Computed values

Crystal, Space group, Case, Theory, Remark, Formation energy [eV]
GaHfS, P4/nmm, "point defect Ga_S⁰, 24-atom supercell, referenced to the pure elements", BEEF-vdW, doubtful: it includes the strain energy of another functional's geometry, 2.9
NbTiHf₂N₄, I4̄m2, "point defect Va_Hf⁰ (site 1 of 2), 32-atom supercell, referenced to the pure elements", HSE06 hybrid DFT, doubtful: it includes the strain energy of another functional's geometry, 2.3
zinc-blende BePo, -, "point defect Po_Be⁰, Po-rich case, periodic cell with 32 atoms", HSE06 hybrid DFT, doubtful: it includes the strain energy of another functional's geometry, 3.7
AlBaBO₃F₂, P6₃/m, "point defect Al_Ba⁰, 48-atom supercell, referenced to the pure elements", GGA-PBEsol, -, 5.9
Ni₃RhLa₂Si₄, P4̄m2, "point defect Oᵢ⁰, 30-atom supercell, referenced to the pure elements", HSE06 hybrid DFT, doubtful: it includes the strain energy of another functional's geometry, -2.9
VTaO₅, Pmc2₁, "point defect Cuᵢ⁰, 28-atom supercell, referenced to the pure elements", TM, doubtful: it includes the strain energy of another functional's geometry, 1.3
Ga₂PdPtCa, P4/nmm, "point defect Ga_Pd⁰, 30-atom supercell, referenced to the pure elements", r2SCAN+D3(BJ), -, 1.0
P, Amm2, "point defect Hᵢ⁰, 24-atom supercell, referenced to the pure elements", HSE06+D3(BJ), doubtful: it includes the strain energy of another functional's geometry, 0.8
RuAgO4, C2/c, "neutral He interstitial, 24-atom cell, from the pure elements", MACE-MPA-0 (machine-learned potential), -, 0.8
Al₃Ga₅P₅As₃, P1, "point defect Va_Ga⁰ (site 2 of 5), 32-atom supercell, referenced to the pure elements", r2SCAN meta-GGA, -, 2.9
Al₂Cr₂V₃, R3̄m, "point defect Va_Cr⁰, 28-atom supercell, referenced to the pure elements", rVV10, doubtful: it includes the strain energy of another functional's geometry, 1.8
KRb₂TeH, P4/mmm, "point defect Va_H⁰, 40-atom supercell, referenced to the pure elements", vdW-DF-cx, doubtful: it includes the strain energy of another functional's geometry, 1.5
B₃NPAs, Cm, "point defect Va_B⁰ (next to 2 N), 24-atom supercell, referenced to the pure elements", MACE-MPA-0 (machine-learned potential), doubtful: it relaxed to a cell whose proportions differ from the given one's by over 8%, 1.8
half-Heusler SnPtMg, -, "point defect Va_Sn⁰, 24-atom supercell, referenced to the pure elements", GGA-PBEsol, doubtful, 2.8
W₃TaN₄, Pmm2, "point defect Hᵢ⁰, 32-atom supercell, referenced to the pure elements", PET-OMat-S (machine-learned potential), -, 1.5
Pb2SnSeTe2, P1, "neutral Sn-on-Te antisite (site 1 of 4), 24-atom cell, from the pure elements", SCAN+rVV10, doubtful: it includes the strain energy of another functional's geometry, 1.4
NiO, Fm3̄m, "point defect Va_Ni⁰, O-rich case, periodic cell with 32 atoms", r2SCAN meta-GGA, not the ground state, -0.8
Ga3PAsSb, P3m1, "neutral P-on-Ga antisite (next to 3 As and 1 P), 36-atom cell, from the pure elements", MACE-MPA-0 (machine-learned potential), -, 1.9
ZrWO4, I41/amd, "neutral Ne interstitial, 24-atom cell, from the pure elements", rev-vdW-DF2, doubtful: it includes the strain energy of another functional's geometry, 3.6
Si₆C₅Ge, C222, "point defect Cᵢ⁰, 72-atom supercell, referenced to the pure elements", DFT-LDA, doubtful: it includes the strain energy of another functional's geometry, 3.8
GaPd₂Mn, P4/mmm, "point defect Pd_Mn⁰, 32-atom supercell, referenced to the pure elements", PET-OMat-S (machine-learned potential), -, -0.4
Sn₂Pb₄Se₃Te₃, P1, "point defect Te_Se⁰ (site 2 of 3), 24-atom supercell, referenced to the pure elements", GGA-PBEsol, -, 0.3
SrBaTe₂, P4/mmm, "point defect Va_Te⁰ (next to 2 Ba and 4 Sr), 32-atom supercell, referenced to the pure elements", MACE-MPA-0 (machine-learned potential), -, 3.6
AlMo₆Ti, C2/m, "point defect Va_Mo⁰ (next to 3 Al, 10 Mo and 1 Ti), 24-atom supercell, referenced to the pure elements", HSE06 hybrid DFT, doubtful: it includes the strain energy of another functional's geometry, 3.4
Mo₂Ta₂Se₅Te₃, P3m1, "point defect Va_Se⁰ (site 2 of 5), 36-atom supercell, referenced to the pure elements", rVV10, -, 3.1
VTi₃HfN₅, Cm, "point defect Oᵢ⁰, 30-atom supercell, referenced to the pure elements", rVV10, doubtful: it includes the strain energy of another functional's geometry, 1.4
TiHfMg₂N₄, P2/m, "point defect Va_Mg⁰ (site 1 of 2), 32-atom supercell, referenced to the pure elements", GGA-PBEsol, -, 5.2
pseudo-hollandite Cr₅TlS₈, -, "point defect Va_S⁰ (site 2 of 4), 28-atom supercell, referenced to the pure elements", MACE-MPA-0 (machine-learned potential), not the ground state, 2.6
GaCsP, Immm, "point defect Va_Cs⁰, 30-atom supercell, referenced to the pure elements", optPBE-vdW, doubtful: it includes the strain energy of another functional's geometry, 1.8
SnGe5Se3Te3, Cm, "neutral Se-on-Ge antisite (site 5 of 5), 36-atom cell, from the pure elements", r2SCAN meta-GGA, doubtful, 0.9
Co₂YSi₂, I4/mmm, "point defect Co_Si⁰, 25-atom supercell, referenced to the pure elements", HSE06 hybrid DFT, doubtful: it includes the strain energy of another functional's geometry, 3.8
Ir₂Hf₂La, I4/mmm, "point defect Va_Ir⁰, 25-atom supercell, referenced to the pure elements", HSE06 hybrid DFT, doubtful: it includes the strain energy of another functional's geometry, 4.3